First-principles data

We ran DFT-r2SCAN on Zr3CBiN [P-3m1] and found that its reflectivity for light of wavelength 450 nm is 46 %, its reflectivity for light of wavelength 550 nm is 63 %, its reflectivity for light of wavelength 633 nm is 66 % and its reflectivity for light of wavelength 650 nm is 66 %. When YZrAs$_{2}$ [#123] is calculated with DFT-r2SCAN, the reflectivity for light of wavelength 450 nm is 37 %, the reflectivity for light of wavelength 550 nm is 34 %, the reflectivity for light of wavelength 633 nm is 33 % and the reflectivity for light of wavelength 650 nm is 33 %. When Ti$_{4}$NbN$_{4}$ [#87] is calculated with DFT-r2SCAN, the reflectivity for light of wavelength 450 nm is 58 %, the reflectivity for light of wavelength 550 nm is 66 %, the reflectivity for light of wavelength 633 nm is 67 % and the reflectivity for light of wavelength 650 nm is 66 %. When ScRh2Al [Fm-3m] is calculated with DFT-r2SCAN, the reflectivity for light of wavelength 450 nm is 41 %, the reflectivity for light of wavelength 550 nm is 48 %, the reflectivity for light of wavelength 633 nm is 60 % and the reflectivity for light of wavelength 650 nm is 60 %. We ran DFT-r2SCAN on CaY$_{4}$Se$_{5}$ [#166] and found that its reflectivity for light of wavelength 450 nm is 10 %, its reflectivity for light of wavelength 550 nm is 43 %, its reflectivity for light of wavelength 633 nm is 71 % and its reflectivity for light of wavelength 650 nm is 74 %. We ran r2SCAN+rVV10 on Sr$_{2}$PtCu [#160] and found that its reflectivity for light of wavelength 450 nm is 35 %, its reflectivity for light of wavelength 550 nm is 40 %, its reflectivity for light of wavelength 633 nm is 48 % and its reflectivity for light of wavelength 650 nm is 51 %. When ScFe$_{3}$C [#221] is calculated with DFT-r2SCAN, the reflectivity for light of wavelength 450 nm is 39 %, the reflectivity for light of wavelength 550 nm is 43 %, the reflectivity for light of wavelength 633 nm is 44 % and the reflectivity for light of wavelength 650 nm is 44 %. We ran DFT-r2SCAN on SnGe$_{7}$ [#215] and found that its reflectivity for light of wavelength 450 nm is 44 %, its reflectivity for light of wavelength 550 nm is 43 %, its reflectivity for light of wavelength 633 nm is 44 % and its reflectivity for light of wavelength 650 nm is 45 %. We ran DFT-r2SCAN on Zr$_{3}$Ga$_{3}$Al [#12] and found that its reflectivity for light of wavelength 450 nm is 45 %, its reflectivity for light of wavelength 550 nm is 47 %, its reflectivity for light of wavelength 633 nm is 48 % and its reflectivity for light of wavelength 650 nm is 49 %. When AgSnTeSe$_{4}$ [#74] is calculated with r2SCAN+rVV10, the reflectivity for light of wavelength 450 nm is 48 %, the reflectivity for light of wavelength 550 nm is 45 %, the reflectivity for light of wavelength 633 nm is 43 % and the reflectivity for light of wavelength 650 nm is 43 %. We ran DFT-r2SCAN on Ag$_{14}$InBi [#123] and found that its reflectivity for light of wavelength 450 nm is 67 %, its reflectivity for light of wavelength 550 nm is 82 %, its reflectivity for light of wavelength 633 nm is 81 % and its reflectivity for light of wavelength 650 nm is 82 %. When Sr$_{5}$YZn$_{6}$ [#65] is calculated with DFT-r2SCAN, the reflectivity for light of wavelength 450 nm is 60 %, the reflectivity for light of wavelength 550 nm is 56 %, the reflectivity for light of wavelength 633 nm is 52 % and the reflectivity for light of wavelength 650 nm is 52 %. When Nb$_{5}$SnGe$_{2}$ [#140] is calculated with DFT-r2SCAN, the reflectivity for light of wavelength 450 nm is 47 %, the reflectivity for light of wavelength 550 nm is 49 %, the reflectivity for light of wavelength 633 nm is 53 % and the reflectivity for light of wavelength 650 nm is 53 %. When WNi$_{2}$Ir$_{2}$ [#12] is calculated with DFT-r2SCAN, the reflectivity for light of wavelength 450 nm is 61 %, the reflectivity for light of wavelength 550 nm is 59 %, the reflectivity for light of wavelength 633 nm is 61 % and the reflectivity for light of wavelength 650 nm is 62 %. We ran DFT-r2SCAN on La$_{2}$Au$_{3}$Ga$_{6}$ [#189] and found that its reflectivity for light of wavelength 450 nm is 54 %, its reflectivity for light of wavelength 550 nm is 53 %, its reflectivity for light of wavelength 633 nm is 55 % and its reflectivity for light of wavelength 650 nm is 54 %. When Ti$_{6}$P$_{2}$O [#12] is calculated with DFT-r2SCAN, the reflectivity for light of wavelength 450 nm is 51 %, the reflectivity for light of wavelength 550 nm is 57 %, the reflectivity for light of wavelength 633 nm is 56 % and the reflectivity for light of wavelength 650 nm is 56 %. When CuScTe2 [P2/m] is calculated with r2SCAN+rVV10, the reflectivity for light of wavelength 450 nm is 41 %, the reflectivity for light of wavelength 550 nm is 37 %, the reflectivity for light of wavelength 633 nm is 39 % and the reflectivity for light of wavelength 650 nm is 40 %. When CaMnN3 [Cmcm] is calculated with DFT-r2SCAN, the reflectivity for light of wavelength 450 nm is 38 %, the reflectivity for light of wavelength 550 nm is 51 %, the reflectivity for light of wavelength 633 nm is 46 % and the reflectivity for light of wavelength 650 nm is 44 %. We ran DFT-r2SCAN on NbCo4Ir [F-43m] and found that its reflectivity for light of wavelength 450 nm is 57 %, its reflectivity for light of wavelength 550 nm is 56 %, its reflectivity for light of wavelength 633 nm is 58 % and its reflectivity for light of wavelength 650 nm is 59 %. When NdNiP [#194] is calculated with DFT-r2SCAN, the reflectivity for light of wavelength 450 nm is 29 %, the reflectivity for light of wavelength 550 nm is 34 %, the reflectivity for light of wavelength 633 nm is 40 % and the reflectivity for light of wavelength 650 nm is 43 %. When W$_{2}$Cr [#139] is calculated with DFT-r2SCAN, the reflectivity for light of wavelength 450 nm is 60 %, the reflectivity for light of wavelength 550 nm is 57 %, the reflectivity for light of wavelength 633 nm is 59 % and the reflectivity for light of wavelength 650 nm is 60 %. We ran r2SCAN+rVV10 on MgSn4Te5 [R-3m] and found that its reflectivity for light of wavelength 450 nm is 67 %, its reflectivity for light of wavelength 550 nm is 64 %, its reflectivity for light of wavelength 633 nm is 68 % and its reflectivity for light of wavelength 650 nm is 68 %. When Sr$_{5}$Rh$_{2}$Zn$_{5}$ [#12] is calculated with DFT-r2SCAN, the reflectivity for light of wavelength 450 nm is 52 %, the reflectivity for light of wavelength 550 nm is 53 %, the reflectivity for light of wavelength 633 nm is 54 % and the reflectivity for light of wavelength 650 nm is 54 %. We ran DFT-r2SCAN on Ba$_{4}$Pt [#221] and found that its reflectivity for light of wavelength 450 nm is 35 %, its reflectivity for light of wavelength 550 nm is 55 %, its reflectivity for light of wavelength 633 nm is 59 % and its reflectivity for light of wavelength 650 nm is 57 %. When La$_{2}$SnSe [#141] is calculated with r2SCAN+rVV10, the reflectivity for light of wavelength 450 nm is 34 %, the reflectivity for light of wavelength 550 nm is 36 %, the reflectivity for light of wavelength 633 nm is 34 % and the reflectivity for light of wavelength 650 nm is 34 %. We ran DFT-r2SCAN on Sc4GeAs2S [P2/m] and found that its reflectivity for light of wavelength 450 nm is 40 %, its reflectivity for light of wavelength 550 nm is 41 %, its reflectivity for light of wavelength 633 nm is 41 % and its reflectivity for light of wavelength 650 nm is 40 %. We ran DFT-r2SCAN on TiPd$_{4}$Al$_{5}$ [#123] and found that its reflectivity for light of wavelength 450 nm is 37 %, its reflectivity for light of wavelength 550 nm is 59 %, its reflectivity for light of wavelength 633 nm is 62 % and its reflectivity for light of wavelength 650 nm is 63 %. When YRh$_{5}$ [#191] is calculated with DFT-r2SCAN, the reflectivity for light of wavelength 450 nm is 64 %, the reflectivity for light of wavelength 550 nm is 65 %, the reflectivity for light of wavelength 633 nm is 69 % and the reflectivity for light of wavelength 650 nm is 70 %. We ran DFT-r2SCAN on LiRhIn$_{2}$ [#225] and found that its reflectivity for light of wavelength 450 nm is 46 %, its reflectivity for light of wavelength 550 nm is 41 %, its reflectivity for light of wavelength 633 nm is 41 % and its reflectivity for light of wavelength 650 nm is 41 %. We ran DFT-r2SCAN on Au3Al [Pmmn] and found that its reflectivity for light of wavelength 450 nm is 54 %, its reflectivity for light of wavelength 550 nm is 50 %, its reflectivity for light of wavelength 633 nm is 75 % and its reflectivity for light of wavelength 650 nm is 79 %. We ran DFT-r2SCAN on Y$_{2}$Cu [#62] and found that its reflectivity for light of wavelength 450 nm is 43 %, its reflectivity for light of wavelength 550 nm is 52 %, its reflectivity for light of wavelength 633 nm is 55 % and its reflectivity for light of wavelength 650 nm is 55 %. We ran DFT-r2SCAN on Sc6ZnAs2 [P-62m] and found that its reflectivity for light of wavelength 450 nm is 34 %, its reflectivity for light of wavelength 550 nm is 43 %, its reflectivity for light of wavelength 633 nm is 51 % and its reflectivity for light of wavelength 650 nm is 52 %.